Computed values

elementary step (CH3)2NNH2* → CH3N(CH2)NH2* + H* on NH-covered Rh(111) with 7.9 preadsorbed NH per nm², 1.01 nm² cell by rev-vdW-DF2 (remark: this method missed its lab check on clean surfaces' barriers; the barrier may be too high, as the path starts above the reactants' lowest state; it binds differently on the clean surface) → TS energy shift, covered minus clean surface, gas-referenced 1.68 eV
OH-terminated α-cristobalite SiO2(101) bearing 4.9 single Si–OH groups per square nanometer, O atom (in C4H13N2O3Si; bonded to H and O; accepting an H bond from O, donating an H bond to O) of the adsorbed product of the step O-SiH(NMe2)2* + O3 → O-SiH(NMe2)(NMeCH2-OOOH)* (earlier: SiH(NMe2)3 binds at O-H and loses NMe2 as HNMe2), coverage 0.61 per nm² by r2SCAN ΔSCF on r2SCAN+rVV10 geometries (remark: its lab check passed, but had no case like this; the product may have lower forms; less sure, as electrons probably drifted into a level that the hole pulls down) → O 1s binding energy (referenced to the vacuum level of the adsorbate-free surface, calibrated to one measured line) 539.39 eV, ΔEB(O 1s) relative to the substrate line 1.42 eV, O 1s final-state shift vs. the substrate line -0.36 eV
bare Mo(110), band of the antisymmetric Mo-N stretch of NH bonded to three Mo (the lower in wavenumber of 2 such; one mode per cell) at the reacting site after the step NH2* → NH* + H* (earlier: NH2 is adsorbed alone), 1.1 nm² cell by rev-vdW-DF2 (remark: such values missed their lab check in r2SCAN+rVV10; the product may have lower forms) → ω_harm 326 cm^-1
reaction Ru(CH3)Cp(CO)2* → Ru(CH3)Cp(CO)* + CO* on Ru(0001) precovered with 6.3 CH3 per nm², 1.59 nm² cell by harmonic transition-state theory on r2SCAN+rVV10//rev-vdW-DF2 (remark: the same calculation in rev-vdW-DF2 missed its lab check on clean surfaces' barriers; the layer rearranges into a higher form than its reference, and a lower one may exist; the search may have missed a lower arrangement of the layer; may be too fast, as any rise to the separated fragments isn't counted) → log10 of the forward rate constant in s⁻¹ at 200 °C 9.0, log10 of the forward rate constant in s⁻¹ at 300 °C 9.6, log10 of the forward rate constant in s⁻¹ at 400 °C 10.1
wurtzite ZnO, nitrogen interstitial (N(i)), charge +1, 2 unpaired electrons, no free-carrier scattering, 1e20 defects/cm³ by PBEsol (partly with r2SCAN force constants) + T-matrix and Boltzmann transport (remark: the same calculation in r2SCAN missed its lab check on dopants that give free carriers; the defect's scattering is probably a little low; leaves out scattering by the defect's spin or reorientation; from a small supercell, whose images affect the defect strongly) → average defect scattering rate of 1.5 THz phonons from the force-constant difference alone 1.6 ns⁻¹, average defect scattering rate of 2 THz phonons from the force-constant difference alone 9.2 ns⁻¹, average defect scattering rate of 3 THz phonons from the force-constant difference alone 46 ns⁻¹, average defect scattering rate of 4 THz phonons from the force-constant difference alone 40 ns⁻¹
reaction Cu(iPr-amd)* → Cu(CH3CH(CH2)NC(CH3)NCH(CH3)CH3)* + H* on Al-terminated θ-CuAl2(001) precovered with 5.5 C2H5 per nm², 1.83 nm² cell, iPr-amd: N,N'-diisopropylacetamidinate by r2SCAN+rVV10//rev-vdW-DF2 (remark: the same calculation in rev-vdW-DF2 missed its lab check on clean surfaces' barriers; the surface itself rearranges; the layer rearranges into a higher form than its reference, and a lower one may exist) → transition-state energy referenced to the vapour-phase reactant -0.99 eV, TS energy shift, covered minus clean surface, gas-referenced 2.21 eV
monoclinic (P21/c) Hf0.75Zr0.25O2 with Ge on 3.12% of the cation sites, stress-free, one quasi-random Hf23Zr8GeO64 cell by hybrid DFT (HSE06) → mean static dielectric constant at fixed strain 17.8, smallest principal static relative permittivity, strain-clamped 15.2, intermediate principal static dielectric constant (strain-clamped) 18.1, highest principal static k value at fixed strain 20.1
HfB2 (P6/mmm, #191), vacancy-assisted platinum migration, on Hf's site, paired with a vacancy of Hf by optB86b-vdW on r2SCAN geometries (remark: not checked against measurements; an upper bound; activation energies built on it missed their lab check) → Em in the (001) plane 4.81 eV, upper limit on the migration energy for diffusion in all three dimensions 8.51 eV, highest transition-state energy among the impurity hops, referenced to the ground-state impurity–vacancy complex 1.10 eV
Al3Ni2 (P-3m1, #164), Fe dissolved, rich limits set by the pure elements or spontaneous vacancies, ignoring other compounds by optB86b-vdW on r2SCAN geometries (remark: the same calculation in r2SCAN missed its lab check) → Ni-rich equilibrium activation enthalpy of diffusion via V_Al, with its most stable site as the zero of energy 2.76 eV, activation energy for Al-vacancy-mediated diffusion at equilibrium under Al-rich conditions, referenced to the most stable site 6.08 eV
Si(100)-(2×1) surface with all dimers doubly occupied by Br (one per dimer atom), one impact of a neutral 5 eV Cl atom, incident along the normal, on a line that passes 0.93 Å from Br 2.1 Å above the top and 0.70 Å from Si at the top, slab at 0 K, at the moment of the greatest force on the projectile by DFT (r2SCAN) (remark: not checked against measurements; one trajectory, not a mean) → PE vs. resting slab + distant projectile 2.68 eV
reaction ZrF4(g) → ZrF4(s) by r2SCAN+rVV10//rev-vdW-DF2 (remark: this method missed its lab check, putting depositions too far uphill) → ΔE_rxn (electronic) -2.63 eV, reaction free energy at 200 °C with each gas at 1 bar -1.52 eV, reaction free energy at 300 °C with each gas at 1 bar -1.31 eV, reaction free energy at 400 °C with each gas at 1 bar -1.09 eV
MgO (Fm-3m, #225), manganese-on-magnesium substitution (MnMg), charge +1, spin 2, about D4h symmetry, nucleus: Mg with 6 O at 2.07 to 2.11 Å, 4.24 Å from the atom with the most spin, mean of 2 alike by hybrid DFT (HSE06) (remark: the isotropic part lacks core polarization) → smallest-magnitude principal value of the ²⁵Mg hyperfine tensor -0.46 MHz, magnesium-25 hyperfine interaction along the principal axis of second-strongest coupling -0.46 MHz, ²⁵Mg principal hyperfine coupling constant of largest magnitude -0.80 MHz
non-crystalline In-Zn oxide of metal composition In:Zn = 5:1, In atom (bonded to 5 O and 1 H; to 6 O without the defect; 1.97 Å from the defect) at an O vacancy holding one H (charge -1; as H on metal; the missing O was bonded to 4 In; nearest metals In at 2.0 Å, In at 2.2 Å, In at 2.3 Å, In at 2.4 Å and Zn at 3.3 Å) by LAK on r2SCAN geometries (remark: such values missed their lab check, which had only other elements; a learned potential made the glass; it may ionize in a larger cell; metals trap two of the electrons, and in HSE06 such forms are almost never as stable as charge +1) → ¹¹⁵In quadrupolar coupling constant C_Q -106 MHz
single Ag adatom at a close-packed step of Al(100) by transition-state theory on RPBE with r2SCAN+rVV10's prefactor (remark: the same calculation in r2SCAN+rVV10 missed its lab check on barriers) → terrace hopping rate per path at 25 °C 43000 s⁻¹, terrace hopping rate per path at 100 °C 1.6e+06 s⁻¹, terrace hopping rate per path at 250 °C 1e+08 s⁻¹, terrace hopping rate per path at 400 °C 9.9e+08 s⁻¹
amorphous In-Ga-Zn oxide (In:Ga:Zn = 1:1:2), O atom (bonded to 3 In and 1 Zn; 3.26 Å from the defect) at interstitial H (charge +1; as a hydroxyl; nearest metals In at 2.7 Å, In at 2.8 Å, Zn at 2.9 Å, Zn at 2.9 Å and Ga at 3.1 Å) by HSE06 on r2SCAN geometries (remark: such values missed their lab check; a learned potential made the glass) → ¹⁷O C_Q 3.01 MHz
beta-Ga2O3 (C2/m), Be on Ga's site next to Si on Ga's site, charge +1, spin 1/2, on the Ga site with 4 O at a mean 1.84 Å and the Ga site with 4 O at a mean 1.84 Å, about Cs symmetry, nucleus: Ga with 6 O at 1.90 to 2.06 Å, 2.06 Å from the atom with the most spin, mean of 2 alike by PBEsol on HSE06 geometries (remark: the isotropic part lacks core polarization) → ⁶⁹Ga isotropic hyperfine coupling -61.3 MHz, dipolar hyperfine coupling T(⁶⁹Ga) (A∥ = A_iso + 2T) -0.83 MHz
Ga vacancy near the pseudomorphic Al0.25Ga0.75N/GaN(0001) interface, 3.5 Å into the Al0.25Ga0.75N from interface 2, the N face, (000-1), of GaN against Al0.25Ga0.75N, at a site bonded to 4 N by TASK (remark: one site in one model; the same calculation in HSE06 missed its lab check) → defect transition level (0/-1) above EV of GaN 0.81 eV, defect transition level (-1/-2) above EV of GaN 1.19 eV, defect transition level (-2/-3) above EV of GaN 1.61 eV
HfC (Fm-3m, #225), iron-on-hafnium substitution (FeHf) by PBEsol on r2SCAN geometries (remark: not checked against measurements) → solution energy of Fe relative to bulk Fe and bulk Hf 4.94 eV
non-crystalline In-Ga oxide of metal composition In:Ga = 2:1, O atom (neighbours Ga at 1.88 Å (which has 5 O), Ga at 1.98 Å (6 O), In at 2.18 Å (5 O), In at 2.50 Å (4 O); 2.75 Å from the defect) at an O vacancy (charge 0; the missing O was bonded to 4 In; nearest metals In at 1.6 Å, In at 2.2 Å, In at 2.2 Å, In at 2.6 Å and In at 3.6 Å) by LAK with a full core hole on r2SCAN geometries (remark: such values missed their lab check; a learned potential made the glass) → O K-edge absorption onset shift relative to the same atom without the defect -0.45 eV, ΔE_centroid (O K-edge XAS, relative to the same atom without the defect) -0.29 eV
InF3(01-12), ligand transfer F* + Ga(CH3)3 → CH3* + GaF(CH3)2, which hands CH3 to a top In atom (originally bonded to 6 F), 1.17 nm² cell by r2SCAN+rVV10 (remark: the saddle may be that of another motion) → r(C-In) at the TS, bond formed 2.16 Å, r(Ga-F) at the TS, bond formed 1.93 Å, gallium-carbon distance in the transition-state geometry, for the bond that breaks 2.97 Å, minimum possible magnitude of the TS imaginary frequency 56 cm^-1
4H-SiC, pair made of an aluminum-on-silicon substitution and a vanadium-on-silicon substitution, in its lowest form at each charge by DD-r2SCAN (remark: not checked against measurements) → lowest principal value of the force dipole tensor at defect charge q = -1, Fermi level at the top of the valence band (positive when it dilates the crystal) 9.3 eV, intermediate principal value of the elastic dipole tensor (positive = expansive) for charge state -1, Fermi level at the VBM 10.5 eV, maximum principal elastic dipole, charge -1, EF − E_VBM = 0 (positive for expansion) 13.5 eV
the aqueous cleavage of the Si-N bond of Si(OPO(OH)2)(OH)2-NHSiH3 (a cluster model of nitride in phosphoric acid) by water (helped by NH3), 3 further explicit waters, etchant at 1 mol/L, associative path by ωB97M-V/C-PCM//B3LYP-D4 (remark: this method missed its lab check; ωB97M-V's Si-N barriers are far below those from measured etch rates) → overall free-energy barrier ΔG‡ (25 °C, largest climb from the reactants or any earlier minimum) 62.8 kJ mol⁻¹, log10(k_Eyring/s⁻¹) per bond at 25 °C with 1 mol/L etchant 1.8
the second intermediate in the aqueous oxidation of the Si-Ge bond of SiH(OH)2-GeH3 (a cluster model of SiGe) by H2O2 with HCl, 3 further explicit waters, etchant at 1 mol/L, its parts already together, multistep oxidation; at this point: adduct by ωB97M-V/SMD//B3LYP-D4 → Si-Ge WBO (bond to leaving group) 0.90, partial charge on the central Si from IAO population analysis 1.24 e, intrinsic atomic orbital (IAO) charge of the departing germanium 0.16 e
an O vacancy in amorphous In-Ti oxide (In:Ti = 5:1), mean over 5 sites with 2 In + 1 Ti around the O site, Fermi level at the conduction band minimum, against ½O2 by hybrid DFT (HSE06) (remark: a learned potential made the glass; not checked against measurements; single trapped electrons weren't searched, and may be lower in hybrids) → formation energy in charge state +2 2.76 eV
baddeleyite (ZrO2), lead-on-zirconium substitution (PbZr), net spin 0 μB at charge 0 and 1 μB at charge -1 by DFT (r2SCAN) (remark: one charge is never the lowest (negative U); the host also self-traps holes; such barriers missed their lab check, and real ones can be far lower) → Eb,p (classical, CC diagram, q = -1 before capture) 0.67 eV, Marcus barrier for valence-band hole capture by the -1 charge state 0.54 eV
non-crystalline In-Ga oxide of metal composition In:Ga = 1:2, O atom (bonded to 1 In and 2 Ga; 2.60 Å from the defect) at interstitial H (charge -1; as a hydroxyl; nearest metals Ga at 2.5 Å, In at 2.7 Å, Ga at 2.8 Å, Ga at 3.0 Å and In at 3.1 Å) by DFT (r2SCAN) (remark: such values missed their lab check; a learned potential made the glass; metals trap two of the electrons, and in HSE06 such forms are almost never as stable as charge +1) → ¹⁷O C_Q 6.58 MHz, electric field gradient asymmetry parameter 0.31
reaction Al(C2H5)3Cl* + TiCpCl2* → Ti(C2H5)CpCl2* + Al(C2H5)2Cl* on Al-terminated Al3Ti(110) by rev-vdW-DF2 (remark: this method missed its lab check; only an estimate, as no saddle converged) → E_act vs. separately adsorbed reactants 1.67 eV
bond scission in adsorbed SiH3I yielding SiH2I* + H* on the Ni/Si termination of NiSi(010) (Miller indices for b < a < c) by harmonic transition-state theory on r2SCAN+rVV10//rev-vdW-DF2 (remark: the same calculation in rev-vdW-DF2 missed its lab check on barriers; it probably has a faster way to split) → log10 of the forward rate constant in s⁻¹ at 200 °C 12.4, log10 of the forward rate constant in s⁻¹ at 300 °C 12.6, log10 of the forward rate constant in s⁻¹ at 400 °C 12.7, log10 of the reverse rate constant in s⁻¹ at 300 °C, per site at unit coverages 7.2, log10 of the reaction probability per gas-surface collision at 300 °C 0.0
amorphous In-Zn oxide (In:Zn = 2:1), O atom (bonded to 3 In; 3.35 Å from the defect) at an O vacancy holding two H (charge 0; as two H on metals; the missing O was bonded to 4 In; nearest metals In at 1.7 Å, In at 2.4 Å, In at 2.4 Å, In at 2.8 Å and Zn at 3.7 Å) by DFT (r2SCAN) (remark: not checked against measurements; a learned potential made the glass; includes a lasting rearrangement of the glass; with the core hole its sign may differ) → ΔEB(O 1s, initial state) with respect to the pristine-film O average 0.14 eV, change in the atom's initial-state O 1s binding energy on introducing the defect 0.41 eV
non-crystalline In-Zn oxide of metal composition In:Zn = 1:1, O atom (bonded to 3 In and 1 Zn; 3.85 Å from the defect) at an O vacancy (charge +2; the missing O was bonded to 2 In and 2 Zn; nearest metals Zn at 2.1 Å, In at 2.3 Å, Zn at 2.5 Å, In at 3.0 Å and In at 3.6 Å) by LAK on r2SCAN geometries (remark: such values missed their lab check; a learned potential made the glass; includes a lasting rearrangement of the glass) → ¹⁷O C_Q 1.04 MHz
Hf (P6_3/mmc, #194), Pb replacing Hf at the I2 fault, (0001) plane, by PBEsol on r2SCAN geometries (remark: not checked against measurements) → E_seg at the site nearest the fault plane, negative for binding -0.523 eV
gaseous PtCl2, name: platinum dichloride by binary-encounter-Bethe (BEB) theory on G0W0 levels//ωB97X-D3(BJ) (remark: not checked against measurements) → electron-impact TICS at 100 eV 12.4 Å², electron-impact TICS at 200 eV 9.82 Å², electron-impact TICS at 500 eV 5.77 Å², electron-impact TICS at 1000 eV 3.50 Å²